Computed values

Task: estimate the transition-state theory on optB88-vdW//r2SCAN+rVV10 result for the reaction [C4H9S]* + HfCpCl3 → Cl* + [C4H9S]Hf(C5H5)Cl2 (HfCpCl3 = trichloro(cyclopentadienyl)hafnium) at a full inhibitor layer of butanethiol (bound by BuSH + OH* → C4H9S* + H2O; 3.3 per nm²) on amorphous HfO2 with 6.7 OH per nm² (1.19 nm² cell, gas at 10 Pa) (remark: not checked against measurements; from a constrained structure, not a true saddle; one patch of a glass that a learned potential made; the constraint may raise the top; the products lie above the transition state; with estimated vibrations).
Answer: Ea(from adsorbed state, 250 °C) in the Arrhenius rate law 1.15 eV, log k (base 10, k in s⁻¹) for the surface reaction from the adsorbed state at 250 °C 2.0 and log10 of the reaction probability at 250 °C -2.8

Q: What does rev-vdW-DF2//r2SCAN+rVV10 give for the reaction RuCpEt(CO)2 → Ru(C5H5)(CO)2* + Et* (RuCpEt(CO)2 = dicarbonyl(cyclopentadienyl)(ethyl)ruthenium) at a full inhibitor layer of acetic acid (bound by AcOH → C2H3O2* + ½ H2; 5.6 per nm²) on bare TiN(100) (1.78 nm² cell) (remark: not checked against measurements; a product has no bond to the surface, and might desorb; other bonds change too)?
A: The ΔE_rxn (separated reactants → adsorbed products) is 1.59 eV.

Task: estimate the r2SCAN+rVV10 result for (cyclopentadienyl)tris(dimethylamido)hafnium adsorbed on a full inhibitor layer of butanoic acid (bound by nPrCOOH → C4H7O2* + ½ H2; 6.1 per nm²), less one molecule per cell, on clean Cu(111) (slab cell with a surface area of 1.48 nm²) (remark: not checked against measurements).
Answer: molecular ΔE_ads (negative for binding) -0.61 eV

Task: estimate the transition-state theory on r2SCAN+rVV10 result for the reaction N-H* + Hf(NMe2)4 → N-Hf(NMe2)3* + HNMe2 (Hf(NMe2)4 = tetrakis(dimethylamido)hafnium) on β-Si3N4(0001) functionalized with Si-H (6.0 nm⁻²) and NH (6.0 nm⁻²) (cell footprint 1.50 nm², gas pressure set to 10 Pa) (remark: this method missed its lab check on sticking probabilities).
Answer: Ea(from adsorbed state, 250 °C) in the Arrhenius rate law 1.06 eV, log10 of the frequency factor for reaction of the adsorbed molecule in s⁻¹ at 250 °C 10.0, log k (base 10, k in s⁻¹) for the surface reaction from the adsorbed state at 250 °C -0.2, log10 of the reverse rate constant in s⁻¹ at 250 °C 12.2 and log10 of the reaction probability at 250 °C -14.1

Q: What does transition-state theory on r2SCAN+rVV10 give for bis(1-dimethylamino-2-propoxo)nickel adsorbed on a full inhibitor layer of (dimethylamino)trimethylsilane (bound by SiMe3(NMe2) + H* → SiC3H9* + C2H7N; 0.7 per nm²) on methyl-functionalized amorphous SiO2 (model of SiOCH) with 2.8 Si-CH3/nm² and 1.4 OH/nm² (slab cell with a surface area of 1.45 nm²) (remark: not checked against measurements; one patch of a glass that a learned potential made; the slab may have a lower form; with estimated vibrations)?
A: The Arrhenius activation energy Ea,des for desorption of the intact molecule, T = 250 °C is 0.78 eV, the base-10 logarithm of the Arrhenius A factor for non-dissociative desorption in s⁻¹ at 250 °C is 19.0, the log10 of the molecular desorption rate constant in s⁻¹ at 150 °C is 9.7, the log10 of the molecular desorption rate constant in s⁻¹ at 250 °C is 11.5 and the log10 of the molecular desorption rate constant in s⁻¹ at 350 °C is 12.7.

Task: estimate the rev-vdW-DF2//r2SCAN+rVV10 result for the reaction Co(CO)3(NO) → Co(CO)2(NO)* + CO* on clean Ru(0001) (slab cell with a surface area of 1.01 nm²) (remark: not checked against measurements).
Answer: reaction energy with the products still adsorbed and the surface annealed, referenced to the separated reactants -3.64 eV

Q: What does transition-state theory on optB88-vdW//r2SCAN+rVV10 give for tricarbonyl(trimethylenemethane)ruthenium adsorbed on a full inhibitor layer of (dimethylamino)trimethylsilane (bound by SiMe3(NMe2) → SiC3H9* + C2H6N*; 1.2 per nm²), less one molecule per cell, on (110)-oriented W with a (2×1) superstructure of O in threefold hollows (one O per two surface W atoms) (slab cell with a surface area of 1.70 nm²) (remark: not checked against measurements; with estimated vibrations)?
A: The Arrhenius activation energy Ea,des for desorption of the intact molecule, T = 250 °C is 0.76 eV, the log10 of the molecular desorption rate constant in s⁻¹ at 150 °C is 8.5, the log10 of the molecular desorption rate constant in s⁻¹ at 250 °C is 10.3 and the log10 of the molecular desorption rate constant in s⁻¹ at 350 °C is 11.4.

Q: What does transition-state theory on rev-vdW-DF2//r2SCAN+rVV10 give for the reaction MoF6 → MoF4* + F* + F* at a full inhibitor layer of butylphosphonic acid (bound by BuPO3H2 → PC4H10O3* + ½ H2; 5.9 per nm²) on clean Mo(110) (cell footprint 1.54 nm², gas pressure set to 10 Pa) (remark: not checked against measurements; a higher saddle may lie on the way; an inhibitor lifts off the surface, over an unknown barrier; each molecule is taken to wait as the bound ion; from a constrained structure, not a true saddle; includes a rearrangement of the surface; the inhibitors move aside, over an unknown barrier; the top may be a constrained point on the way into the layer; with estimated vibrations)?
A: The log10 of the reverse rate constant in s⁻¹ at 400 °C is 12.7.

Q: What does transition-state theory on rev-vdW-DF2//r2SCAN+rVV10 give for H2O adsorbed on a full inhibitor layer of ethanol (bound by EtOH + OH* → C2H5O* + H2O; 4.5 per nm²) on hydroxylated m-ZrO2(-111) surface (4.5 bridging OH/nm²) (cell footprint 1.33 nm², gas pressure set to 10 Pa) (remark: r2SCAN+rVV10 missed its lab check on layers' densities and losses)?
A: The log₁₀ of the equilibrium fractional surface coverage of the undissociated molecule at 250 °C, reactions excluded is -2.4.

Task: estimate the transition-state theory on HSE06-D3(BJ)//r2SCAN+rVV10 result for HfCl4 adsorbed on a full inhibitor layer of pyridine (bound by pyridine → C5H4N* + H*; 2.0 per nm²) on amorphous MoO3 with 4.1 OH per nm² (a model of molybdenum's native oxide) (1.46 nm² cell, gas at 10 Pa) (remark: not checked against measurements; its electronic state is in doubt; one patch of a glass that a learned potential made; with estimated vibrations).
Answer: log₁₀ of the equilibrium fractional surface coverage of the undissociated molecule at 250 °C, reactions excluded 0.0